{"compound": "amorphous phase of InGaZnO4 (270 K/ps quench)", "system": "O atom (bonded to 1 In, 1 Ga and 1 Zn; 3.64 Å from the defect) at interstitial H (charge -1; as a hydroxyl; nearest metals Ga at 2.4 Å, In at 2.6 Å, In at 2.6 Å, Zn at 3.0 Å and Ga at 3.2 Å)", "method": "r²SCAN", "remark": "such values missed their lab check; a learned potential made the glass; it may ionize in a larger cell; metals trap two of the electrons, and in HSE06 such forms are almost never as stable as charge +1; includes a lasting rearrangement of the glass; the sign means little, as η is near 1", "quadrupole coupling C_Q of ¹⁷O [MHz]": -3.94, "field-gradient asymmetry η": 0.94}